Calculated properties

## Al2GaP2As [P3m1], +3% biaxial strain in (10-10), no Poisson relaxation
GGA-PBE results
reciprocal of the direction-averaged inverse hole effective mass: 0.180 mₑ
E_strain: 20.81 meV atom⁻¹
direction-averaged in-plane stress σip (positive for tension): 4.857 GPa

## BaPbZr2O6 [P4/mmm], P = 6 GPa
GGA-PBEsol results
average volume per atom: 14.0 Å³ per atom

## rock-salt caesium chloride [Fm-3m]
GW (G₀W₀@LDA) results
theoretical minimum direct band gap: 7.627 eV
lab value: CsCl (Pm-3m): band gap 8.0 eV

## TiCuAl2 [P4/mmm]
MACE-MPA-0 (machine-learned potential) results
remark: without LO-TO splitting
highest phonon wavenumber at q = 0 (without LO–TO splitting): 339 1/cm

## Cs4BiTaH12 [P-3m1]
PET-MAD-S 1.6+D3(BJ) (machine-learned potential) results
C44: 12.75 GPa

## InGaPBi [Pmm2]
GGA-PBEsol results
density of electronic states g(E) within roughly 0.2 eV on either side of the Fermi level: 0.118 states/eV per atom

## GaAl2P3 [I-4m2], with the lattice vectors of GaAl2As3
HSE06@PBE results
theoretical minimum direct band gap: 2.356 eV

## CrGeO4 [Cmmm]
SevenNet-l3i5 (machine-learned potential) results
min. optical phonon freq. at Γ (imag. as negative): 143.2 1/cm

## alpha-Zn3P2 [P42/nmc], -3% biaxial strain in the (100) plane
GGA-PBEsol results
theoretical energy band gap: 0.00 eV
lab value: unstrained Zn3P2 (P42/nmc): band gap 1.5 eV

## Ge3C2 [Imm2]
r2SCAN+rVV10 results
density of electronic states g(E) within roughly 0.2 eV on either side of the Fermi level: 0.139 states/eV per atom

## MnGa2O4 (manganese gallium oxide) [Fd-3m]
r²SCAN results
remark: doubtful
reciprocal of the direction-averaged inverse hole effective mass: 3.590 mₑ

## Ge3Si3N8 [R3], (0001) plane strained biaxially by -4.5%
GGA-PBEsol results
theoretical minimum direct band gap: 3.381 eV